Simulation summary

Nb2TaAl [P4/mmm] by PBEsol => bulk modulus B 176 GPa
tetragonal Au15AgSn4 [P4/mmm], constrained to the Pd15AgSn4 lattice by PBEsol => bulk modulus B 300 GPa
tetragonal SrPdGe3 [I4mm] by PBEsol => bulk modulus B 82 GPa
monoclinic Zr2SOH2Br2 [Pm] by rev-vdW-DF2 => bulk modulus B 44 GPa
monoclinic TiNbPd4 [C2/m] by PBEsol => bulk modulus B 203 GPa
tetragonal TiNbSb [I4mm] by vdW-DF-cx => bulk modulus B 148 GPa
TaMo2C2 [R-3m] by SevenNet-l3i5 (machine-learned potential) => bulk modulus B 288 GPa
Hg2Ge2PAs3 [C2], C2 order with 42% unlike pairs by SevenNet-l3i5 (machine-learned potential) => bulk modulus B 58 GPa
orthorhombic In3AlAs2Sb2 [Pmm2] by r²SCAN => bulk modulus B 53 GPa
monoclinic Zr2InTe4 [P2/m] by r²SCAN => bulk modulus B 26 GPa
orthorhombic TaV2Ni6Hg3 [Cmmm], constrained to the TaV2Ni6Zn3 lattice by PET-OMat-S (machine-learned potential) => bulk modulus B 303 GPa
MgCdTe2 [P-3m1] by PBEsol => bulk modulus B 52 GPa
hexagonal WAu2 [P6/mmm] by PBEsol => bulk modulus B 237 GPa
rhombohedral MnGeF4 [R-3m] by r2SCAN+rVV10 => bulk modulus B 108 GPa
MnNi2 [C2/m] by PET-OMat-S (machine-learned potential) => bulk modulus B 138 GPa
Sr2Pd3ZnGe4 [P-4m2] by SevenNet-l3i5 (machine-learned potential) => bulk modulus B 75 GPa
orthorhombic NbPt [Pnma], constrained to the NbCo lattice by PBEsol => bulk modulus B 498 GPa
tetragonal Be2SnSiP4 [I-4] by PET-OMAD-S (machine-learned potential) => bulk modulus B 83 GPa
rhombohedral CuPbH6 [R-3m] by PET-OMat-S (machine-learned potential) => bulk modulus B 36 GPa
NbO2 [C2/m] by SevenNet-l3i5 (machine-learned potential) => bulk modulus B 118 GPa; vs experiment: NbO2 (tetragonal, I41/a): bulk modulus 234.55 GPa (298 K, isothermal, Hill average from single-crystal constants, ultrasonic pulse)
triclinic NaLa2TlSe3S [P1] by PET-MAD-S 1.6 (machine-learned potential) => bulk modulus B 36 GPa
Co2FeSi [Fm-3m] by LDA => bulk modulus B 255 GPa
MnRu5Sn6 [C2/m] by PBEsol => bulk modulus B 147 GPa
hexagonal Fe2CoNi [P-6m2] by MACE-MPA-0 (machine-learned potential) => bulk modulus B 144 GPa
MnCoNi2 [Pmmm] by MEAM (force field) => bulk modulus B 182 GPa
orthorhombic Ta3CoPd2Ge3 [Amm2] by MACE-MPA-0 (machine-learned potential) => bulk modulus B 190 GPa
orthorhombic Cd4Zn4Se7Te [Pmm2] by Stillinger-Weber (force field) => bulk modulus B 60 GPa
monoclinic Zr4HfVN6 [C2/m] by r²SCAN => bulk modulus B 158 GPa
monoclinic Rb2AsGeH [P2_1/m] by PBEsol => bulk modulus B 21 GPa
orthorhombic Co5Al7 [Amm2] by EAM (force field) => bulk modulus B 90 GPa
Sr2Pd3ZnGa4 [P-4m2], on the lattice of Sr2Au3ZnGa4 by PET-OMat-S (machine-learned potential) => bulk modulus B 51 GPa
tetragonal Cs2HfClBr5 [I4mm] by r²SCAN => bulk modulus B 11 GPa